First-principles data

We ran r2SCAN on BaLa2(TeO6)(O2) in P-1 and found that its density of states effective mass for electrons is 0.72 m₀, its 300 K effective density of conduction-band states NC is 1.5e+19 per cm³, its E_CB2 − E_CB1 is 1.45 eV, its hole effective mass is 5.5 m₀, its density-of-states mass md* for holes is 5.6 m₀ and its 300 K effective density of valence-band states NV is 3.3e+20 per cm³.
When RbVF4 in Cmmm is calculated with r²SCAN+U, the density of states effective mass for electrons is 21 m₀, the 300 K effective density of conduction-band states NC is 2.4e+21 per cm³, the energy offset of the next same-spin conduction band is 1.29 eV, the density-of-states mass md* for holes is 31 m₀, the 300 K effective density of valence-band states NV is 4.3e+21 per cm³ and the valence-band separation Ev1 − Ev2 within the VBM spin channel is 0.13 eV.